DFT results

Calculations on MgIr2Sn (Fm-3m) with r²SCAN yield a N(EF) of 0.41 per eV per atom.
With r²SCAN, we obtain for PrNi2Si2 (I4/mmm) a N(EF) of 0.62 per eV per atom.
Calculations on ScPtAl (Pnma) with r²SCAN yield a N(EF) of 0.44 per eV per atom.
Calculations on Sc3ZrSn (P21/m) with r²SCAN yield a N(EF) of 0.68 per eV per atom.